Computed values

Crystal, Space group, Case, Functional, Remark, Result
tetragonal Sc4AsS3, I4/mmm, -, DFT-r2SCAN, -, G-modulus 62 GPa; Young's modulus of elasticity 154 GPa
tetragonal Ag8Cu8Zn8Sn7ReSe32, I-4, -, r²SCAN+rVV10, the magnetic order is undecided, maximum local magnetic moment 0.54 μ_B; Js 0.01 T; E(lowest non-FM order) − E(FM) 0.0 meV per magnetic atom
tetragonal CuIn2AsTe2, I-4m2, -, "the study of doping limits (r²SCAN, against HSE06's band edges)", -, n-type Fermi-level limit below EC -0.27 eV; p-type doping limit above the VBM -0.03 eV
orthorhombic FeNiSi, Pnma, neutral Ni monovacancy, DFT-r2SCAN, -, change in total cell magnetization due to one vacancy 0.76 μ_B
orthorhombic GaAlO3, Pna2_1, -, DFT-HSE06, -, "minimum vertical separation between the two lowest conduction bands near the CBM (HSE06, up to 5 eV) 2.30 eV"
Ag24(NO4)(PO4)7, I23, -, r²SCANh, -, calculated band gap in the presence of spin-orbit coupling 1.41 eV; volumetric mass density 6.43 g cm⁻³; energy above the lowest-energy combination of other phases 28 meV per atom
orthorhombic CsDyCdSe3, Cmcm, "neutral Se monovacancy, Se-rich", r²SCAN+rVV10, -, energy of formation 2.8 eV
hexagonal BaPb3O4, P-62c, "(10-10)-oriented surface, another cut", r²SCAN+rVV10, -, E_surf 0.7 J/m2
monoclinic Ba2Cu2HfSe5, C2/m, -, DFT-r2SCAN, -, atomic volume 25 Å³/atom
moganite (SiO2), -, substitutional Ga on the Si site, "r²SCAN, against HSE06's band edges", -, acceptor transition level relative to the valence band maximum 2.60 eV; depth of the deepest CTL from the closest band edge 2.60 eV; photon energy ħω_max at the maximum of the defect emission band 3.75 eV; classical carrier capture barrier ΔEb 2.46 eV
Na2MgCrF7, Imma, -, r²SCAN+U, the magnetic order is undecided, net spin moment 0.3 μ_B/atom
monoclinic Ra3Nb4O13, C2/c, (100)-oriented surface, "G₀W₀@r²SCAN, with the vacuum from r²SCAN", -, G0W0 electron affinity of the most stable surface 1.11 eV; ionisation energy of the most stable surface (G₀W₀) 7.41 eV